clean monoclinic HfO2(-111) slab, surface Hf atom (bonded to 6 O, and to I of the adsorbate; 1.3 Å below the adsorbate-free surface's top heavy atom) beside reacted HI (split into I (on Hf) and H (on O)), coverage 0.76 per nm² by HSE06 ΔSCF on r²SCAN+rVV10 geometries (remark: its lab check passed, but had no case like this; its calibration, in a metal, may not carry over; other products may be lower; less sure for a transition metal in a compound) => core-level Hf 4f7/2 binding energy (from the vacuum level of the adsorbate-free surface, calibrated to one measured line) 21.56 eV